rubidium lanthanum ruthenium oxide RbLaRu2O6 (space group P4/mmm, No. 123) | PBE (remark: doubtful) | maximum site-projected spin moment: 0.268 Bohr magnetons
cadmium mercury sulfide Cd5HgS6 (space group Cm, No. 8), (010) face, 18.9 Å film | r²SCAN | average nearest-neighbor distance: 2.518 Å | slab thickness between the outermost nuclei: 17.10 Å | minimum nearest-neighbour distance: 2.466 Å
LiSbS2 (space group P2_1/m, No. 11) | PBE | bulk elastic modulus: 25 GPa
vanadium nickel silicide VNiSi (space group F-43m, No. 216), neutral missing vanadium atom, 24-atom cell, from the pure elements | PBE | E_form: 0.3 eV
intermetallic WNi (space group P4/mmm, No. 123), (110) face, 3.7 Å film | PET-OMat-S (machine-learned potential) | surface energy: 2.5 J m⁻²
sodium cadmium antimonide Na8CdSb3 (space group P-6, No. 174), far pair | r²SCAN (remark: doubtful: it includes the strain energy of another functional's geometry) | pair interaction energy (negative = attractive): -0.024 eV
WSeTe (space group P-3m1, No. 164), two-dimensional structure, 3 layers | GLLB-SC | hole effective mass (harmonic mean over directions): 0.800 m_0
intermetallic CoCuAl2 (space group Pmn2_1, No. 31), (100) face, 6.2 Å film | EAM (force field) | surface energy: 1.3 J m⁻²
ZrTiSi2 (space group Pmn21), (100) surface, 7.5 Å film | PBE | surface energy: 1.8 J m⁻²
hafnium silicate (space group Pmn2_1, No. 31) | PBEsol | computed min. direct gap: 2.879 eV
ordered Sn0.5Si0.5O2 (space group Cmmm, No. 65), (010) face, 12.9 Å film | rev-vdW-DF2 | E_vac − E_VBM: 7.5 eV
Ni3Cu2Ag3Sn4 (space group P2/m) | BLYP (remark: doubtful: it relaxed to a cell whose proportions differ from the given one's by over 8%) | atomic volume: 19 A^3/atom
titanium vanadium oxide TiV3O8 (space group P2/m, No. 10) | HSE06 | maximum site-projected spin moment: 0.872 Bohr magnetons
Si2P2S (space group Cmc2_1, No. 36) | HSE06 | computed energy band gap: 2.1 eV
lead silicide Pb3Si5 (space group R3m, No. 160), (11-20) face, 6.4 Å film | PBE | surface energy: 0.4 J m⁻²
chalcopyrite CaGeN2, (110) face, 5.7 Å film | PBEsol | average nearest-neighbor distance: 1.954 Å | slab thickness between the outermost nuclei: 4.508 Å | minimum nearest-neighbour distance: 1.754 Å